{"compound": "V_S near the a-SiO2/1L-MoS2 interface", "system": "1.5 Å from interface 1 on the monolayer MoS2 side, 3-fold Mo-coordinated site", "method": "HSE06+D3(BJ)", "remark": "one site in one model; this method missed its lab check", "isotropic part of the 95Mo hyperfine tensor at the atom with the largest spin, charge state +1 [MHz]": -25.7}
{"compound": "the reaction CH3CH2OH* → CH3CH2O* + H* on Mo(110) precovered with 8.9 Cl per nm²", "system": "1.12 nm² cell", "method": "harmonic transition-state theory on r2SCAN+rVV10//rev-vdW-DF2", "remark": "the same calculation in rev-vdW-DF2 missed its lab check on clean surfaces' barriers", "200 °C forward rate constant, log10(k/s⁻¹)": 5.3, "300 °C forward rate constant, log10(k/s⁻¹)": 6.2, "400 °C forward rate constant, log10(k/s⁻¹)": 6.9, "log10 of the reactive sticking coefficient at 300 °C, neglecting site blocking by the layer": -6.7}
{"compound": "bilayer of GaSe-type In2SeTe (Se-In-In-Te from the bottom) in AbbA AccA stacking", "system": "stacking listed bottom to top, anions in uppercase", "method": "r2SCAN+rVV10", "remark": "not checked against measurements", "ΔE relative to AbbA BaaB stacking [meV per unit cell]": 90.76, "vertical separation between the closest atomic planes of neighboring layers [Å]": 4.050, "dipole potential step (upper vacuum relative to lower vacuum) [mV]": 580.1}
{"compound": "hydroxylated (001) face of monoclinic-phase HfO2 bearing 7.6 bridging OH groups per square nanometer", "system": "F atom (in ClF2; bonded to Cl) of reacted ClF3 (split into ClF2 (on Hf and O) and F (on Hf)), adsorbate coverage of 0.95 per nm²", "method": "PBEsol ΔSCF on r2SCAN+rVV10 geometries", "remark": "its lab check passed, but had no case like this; other products may be lower; less sure, as electrons probably drifted into a level that the hole pulls down", "BE(F 1s) relative to E_vac of the surface prior to adsorption (single-line experimental calibration) [eV]": 691.23}
{"compound": "CH occupying one Se site in an unsupported 1T-phase ZrSe2 monolayer", "method": "dielectric-dependent range-separated hybrid r2SCAN", "charge state with the lowest formation energy at midgap EF [e]": -1, "highest thermodynamically stable charge state [e]": 1, "q_min (stable charge states) [e]": -1}
{"compound": "zinc oxide (ZnO)", "system": "K at the Zn position, charge state -1", "method": "r²SCAN", "distance of the potassium atom from its nominal lattice position [Å]": 0.11}
{"compound": "clean GaAs(001) with α-type c(4×4) reconstruction", "system": "reaction H2O(g) → OH* + H* (dissociative adsorption; OH goes to the Ga atom and H to the As atom) at the two atoms of one dimer (bare Ga and bare As), middle dimer in its block, cell area 1.28 nm²", "method": "rev-vdW-DF2//r2SCAN+rVV10", "remark": "not checked against measurements", "ΔE_ads before reaction (negative if bound) [eV]": -0.55, "reaction energy ΔE, separated reactants → product [eV]": -0.12}
{"compound": "ordered Ga0.125Al0.875N", "space_group": "No. 8", "system": "Sc at the Al position, ordered alloy, Wyckoff position 2a, coordinated by 4 N at an average distance of 1.90 Å", "method": "r2SCAN with HSE06 band edges", "remark": "a charge may not be stable", "maximum stable charge state, q_max [e]": 1, "q_min (lowest stable charge state) [e]": 0.00}
{"compound": "amorphous gallium zinc oxide with an atomic Ga:Zn ratio of 2:1", "system": "Ga atom (bonded to 4 O at 1.83 to 1.89 Å) (the 3rd highest in coupling of 3 such), sample 7, generated by quenching, no defect introduced", "method": "LAK on r2SCAN geometries", "remark": "such values missed their lab check; a learned potential made the glass", "⁷¹Ga C_Q [MHz]": -9.9}
{"compound": "ZnBr2/PtSe2 bilayer with CdI2-type ZnBr2 over PtSe2, antiparallel, in AbC BaC stacking", "system": "stacking notation starts at the bottom, capitals mark anions, common in-plane lattice imposed on the layers", "method": "HSE06 on r2SCAN+rVV10 geometries", "remark": "not checked against measurements", "absolute Γ-point VBM position (referenced to the vacuum above) [eV]": -6.009, "layer-projected weight of the valence band maximum (VBM) on layer 1 from the bottom [%]": 100, "layer-projected weight of the valence band maximum (VBM) on layer 2 from the bottom [%]": 0.00, "conduction band edge position Ec relative to the upper vacuum level, at 0.44 of the way from the zone center to M [eV]": -4.052, "layer 1 contribution to the CBM (layers counted from the bottom) [%]": 98, "layer 2 contribution to the CBM (layers counted from the bottom) [%]": 2}
{"compound": "F/Ge(110) at a coverage of one F on every top-layer Ge atom", "system": "etch step (*Ge)(*GeF)GeF2 + HCl(g) → (*Ge)GeClF2 + *GeHF (HCl breaking the Ge-Ge chain bond; once the site has reacted with 1 F2), supercell cross-section 1.36 nm²", "method": "rev-vdW-DF2//r2SCAN+rVV10", "remark": "not checked against measurements", "energy of adsorption before reaction (negative = favourable) [eV]": -0.35, "ΔE (separated reactants → product) [eV]": -0.22, "energy change on forming the product from the separated reactants at the most favourable site identified [eV]": -0.29}
{"compound": "interstitial O in the near-interface region of the HfO2/GaN(0001) system", "system": "0.3 Å into the GaN from interface 1, the Ga face, (0001), of GaN against HfO2, bonded to 1 Ga + 1 N at charge 0, bonded to 1 Ga + 2 Hf at charge -2", "method": "r²SCAN", "remark": "one site in one model; a metastable level in HSE06; the defect moves or rebonds away from this site; its depth differs with its charge; the same calculation in HSE06 missed its lab check", "energy of the 0/-1 transition level relative to the valence-band edge of GaN [eV]": 0.98, "energy of the -1/-2 transition level relative to the valence-band edge of GaN [eV]": 0.10}
{"compound": "the reaction Al(C2H5)(acac)* → Al(C2H5)* + acac* on Al-terminated NiAl(100)", "system": "acac: acetylacetonate", "method": "r2SCAN+rVV10//rev-vdW-DF2", "remark": "the same calculation in rev-vdW-DF2 missed its lab check; the saddle has no imaginary mode on a rigid slab", "forward barrier Ea,fwd, referenced to the adsorbed reactant [eV]": 1.10}
{"compound": "cubic yttrium oxide", "system": "Ge at the Y position, Y sublattice position coordinated by 6 O atoms, mean separation 2.28 Å, total spin magnetization 1 μB (charge state 0), 0 μB (charge state -1)", "method": "HISS", "remark": "one charge is never the lowest (negative U); the host also self-traps holes; such values missed their lab check", "vertical optical emission energy, defect to valence band, charge -1 before capture [eV]": 2.14, "optical ionization energy (vertical) for hole detrapping from charge 0 [eV]": 5.51}
{"compound": "osmium (Os)", "space_group": "No. 194", "system": "self-supporting film (orientation (0001), thickness 1.08 nm), 5-atomic-layer slab, ordered Cl adsorption on the top side at a coverage of 7.7 × 10¹⁴ atoms/cm², conduction along [1-100] at 300 K", "method": "PBEsol + non-self-consistent spin-orbit coupling on rescaled r2SCAN geometries", "remark": "not checked against measurements; the adsorbed atoms are so close that they probably repel and overlap", "Sharvin conductance per width GSh/W at a Fermi-level offset of -0.2 eV [G₀/nm]": 15.5, "Sharvin conductance per width GSh/W at a Fermi-level offset of -0.1 eV [G₀/nm]": 15.7, "Sharvin conductance per width GSh/W at a Fermi-level offset of +0.1 eV [G₀/nm]": 16.8, "Sharvin conductance per width GSh/W at a Fermi-level offset of +0.2 eV [G₀/nm]": 17.6}
{"compound": "β-Si3N4", "space_group": "P63/m", "system": "interstitial O next to interstitial O, net spin 0 μB at charge 0 and 1 μB at charge -1, in a metastable form at charge 0", "method": "DD-r2SCAN", "mass-weighted atomic displacement between the relaxed 0 and -1 charge states [amu^½ Å]": 2.04, "ΔR_max between charge states 0 and -1 [Å]": 0.30}
{"compound": "α-cristobalite SiO2(101) with 4.9 single silanols per nm²", "system": "reaction O-SbI2* + H2O → O-SbI(OH)* + HI (co-reactant's ligand exchange; following O-H* + SbI3 → O-SbI2* + HI; the grafted Sb is bonded to one O of the surface), 1.63 nm² cell", "method": "transition-state theory on ωB97M-V//r2SCAN+rVV10", "remark": "r2SCAN+rVV10 missed its lab check on barriers; a lower path may exist; the products lie above the transition state", "common logarithm of the barrier-crossing frequency per free site, in s⁻¹, from the gas at 1 Torr and 100 °C": -5.6, "common logarithm of the barrier-crossing frequency per free site, in s⁻¹, from the gas at 1 Torr and 200 °C": -4.2, "common logarithm of the barrier-crossing frequency per free site, in s⁻¹, from the gas at 1 Torr and 300 °C": -3.3, "common logarithm of the barrier-crossing frequency per free site, in s⁻¹, from the gas at 1 Torr and 400 °C": -2.6, "log10 of the rate constant in s⁻¹ from the adsorbed state at 100 °C": -3.0, "log10 of the rate constant in s⁻¹ from the adsorbed state at 200 °C": 0.1}
{"compound": "amorphous oxide with a metal composition of In:Ga:Zn = 1:4:1", "system": "In atom (bonded to 5 O; to 4 O without the defect; 3.30 Å from the defect) at interstitial H (charge +1; as a hydroxyl; nearest metals Ga at 2.4 Å, Ga at 2.6 Å, In at 2.6 Å, Zn at 2.8 Å and In at 3.3 Å)", "method": "LAK on r2SCAN geometries", "remark": "such values missed their lab check, which had only other elements; a learned potential made the glass; includes a lasting rearrangement of the glass", "¹¹⁵In nuclear quadrupole coupling constant (C_Q) [MHz]": -233}
{"compound": "cleavage of SiH2I2* into SiH2I* + I* on a tetragonal WSi2(112) slab terminated by Si and pre-covered by 4.0 N(CH3)2 per nm²", "system": "cell cross-section 1.24 nm^2", "method": "optB88-vdW//rev-vdW-DF2", "remark": "not checked against measurements", "ΔrE for separately adsorbed species [eV]": -0.93}
{"compound": "Hf0.25Zr0.75O2:Ca (6.25 cat%) in the monoclinic P21/c phase with compensating V_O on 3.12% of sites", "system": "no applied stress, one SQS realization with cell contents Zr23Hf7Ca2O62", "method": "r2SCAN+rVV10", "β [°]": 99.1, "V per cation [Å³]": 35.14}
{"compound": "H diffusion along the coincidence interface of Ir(111) with Ti-terminated TiN(111)", "system": "matched at 16:13 surface cells, rotated by 13.9°, TiN strained by 0.8% and 0.8%", "method": "RPBE", "remark": "the same calculation in r2SCAN missed its lab check; an idealized interface", "E(substitutional H) − E(most stable H state there) [eV]": 0.89, "energy of the H interstitial relative to the lowest-energy H configuration there [eV]": 0.00}
{"compound": "step NH3* + O* → NH2* + OH* on Rh(111) with a preadsorbed O coverage of 9.9 nm⁻²", "system": "cell cross-section 1.01 nm^2", "method": "harmonic transition-state theory on RPBE//rev-vdW-DF2", "remark": "the layer rearranges into a higher form than its reference, and a lower one may exist; the search may have missed a lower arrangement of the layer", "log10 of the forward rate coefficient in s⁻¹ per surface site at 200 °C, for unit coverages of the reactants": -2.0, "log10 of the forward rate coefficient in s⁻¹ per surface site at 300 °C, for unit coverages of the reactants": 0.7, "log10 of the forward rate coefficient in s⁻¹ per surface site at 400 °C, for unit coverages of the reactants": 2.5}
{"compound": "Ru(0001) with hcp-site O at one-quarter-monolayer coverage in a (2×2) arrangement", "system": "band of the Hf-N stretch of N bonded to two C and Hf (mixed with the rock of CH3 bonded to N; the higher in wavenumber of 2 such; one mode per cell) at the reacting site after the step Hf(NMe2)4 → Hf(NMe2)3* + NMe2*, supercell cross-section 1.0 nm²", "method": "GGA-PBEsol", "remark": "the product may have lower forms", "average bond length for the stretching mode [Å]": 2.056}
{"compound": "otherwise hydrogen-terminated Si(110) surface", "system": "band of the Si-H stretch of SiH bonded to three Si (2 modes per cell) at the reacting site before the step Br* + H* → HBr(g) (at two bonded surface atoms (Ge-Br and Ge-H)), supercell cross-section 1.3 nm²", "method": "rev-vdW-DF2", "remark": "not checked against measurements", "infrared intensity per cell for polarization perpendicular to the surface [km/mol]": 9.6}
{"compound": "one N atom on free-standing graphene with a six-atom hole (one ring) whose 6 rim atoms each carry one H", "method": "RPBE-D3(0) on r2SCAN+rVV10 geometries", "remark": "barely checked against measurements; a lower state that displaces an atom of the sheet isn't counted", "atomic binding energy at the strongest binding site (free-atom reference, exothermic positive) [eV]": 1.76, "relative energy at the most stable site, ½ N2 reference [eV]": 3.27, "deepest-site energy referenced to an adatom on the defect-free sheet [eV]": -1.11}
{"compound": "one Mn atom on free-standing graphene with a single C vacancy under 2% biaxial tensile strain", "method": "rev-vdW-DF2 on r2SCAN+rVV10 geometries", "remark": "the same calculation in r2SCAN+rVV10 missed its lab check", "energy relative to an adatom on the pristine sheet at its deepest site [eV]": -6.47, "energy at the top of the pass-through path measured from the adatom state on the pristine monolayer [eV]": -4.37}
{"compound": "amorphous gallium zinc oxide with an atomic Ga:Zn ratio of 5:1", "system": "Ga atom (bonded to 4 O at 1.83 to 1.90 Å) (the highest in coupling of 3 such), sample 7, generated by quenching, no defect introduced", "method": "r2SCAN with semicore states", "remark": "such values missed their lab check; a learned potential made the glass", "⁷¹Ga C_Q [MHz]": 21.6}
{"compound": "alpha-germanium selenide", "system": "Ni at the Ge position, atoms exchanged with reservoirs of the pure elements", "method": "HSE", "remark": "a hybrid suits this metal reservoir poorly; not checked against measurements", "midgap formation energy [eV]": -0.10}
{"compound": "clean Cu(111) surface", "system": "Cl atom (bonded to 3 Cu of the surface; one of 2 alike) of the adsorbed product of the step SiH2Cl* → SiH2* + Cl* (earlier: SiH2Cl2 dissociates at its bond to Cl), adsorbate coverage of 1.14 per nm²", "method": "RPBE ΔSCF on r2SCAN+rVV10 geometries", "remark": "its lab check passed, but had no case like this; the product may have lower forms", "Cl 2p3/2 binding energy (referenced to the Fermi level, calibrated to one measured line) [eV]": 198.31}
{"compound": "amorphous In-Ga oxide (In:Ga = 1:5)", "system": "O atom (bonded to 3 Ga; 3.68 Å from the defect) at interstitial H (charge +1; as a hydroxyl; nearest metals Ga at 2.4 Å, Ga at 2.5 Å, In at 2.5 Å, Ga at 2.7 Å and Ga at 3.3 Å)", "method": "HSE06 on r2SCAN geometries", "remark": "such values missed their lab check; a learned potential made the glass", "¹⁷O quadrupole coupling constant (C_Q) [MHz]": 7.03}
{"compound": "α-AlF3(01-12) at its sixfold site", "system": "ligand transfer F* + SiHCl(CH3)2 → H* + SiFCl(CH3)2, which hands H to a top Al atom (originally bonded to 6 F), 1.92 nm² cell", "method": "transition-state theory on RPBE//r2SCAN+rVV10", "remark": "r2SCAN+rVV10 missed its lab check on barriers; a higher saddle may lie on the way; a lower path may exist; the barrier may be largely the molecule's release from another site", "log10 of the gas-surface reaction rate per open site in s⁻¹ at 1 Torr and 150 °C, gas phase as the initial state": -12.0, "log10 of the gas-surface reaction rate per open site in s⁻¹ at 1 Torr and 250 °C, gas phase as the initial state": -9.8, "log10 of the gas-surface reaction rate per open site in s⁻¹ at 1 Torr and 350 °C, gas phase as the initial state": -8.3}
{"compound": "zinc blende AlN co-doped with 16.7% Be and 16.7% Ti on the cation sites", "system": "no applied stress, one SQS realization with cell contents Al32Be8Ti8N48", "method": "GGA-PBEsol", "remark": "not checked against measurements", "unit-cell dimension a [Å]": 4.351}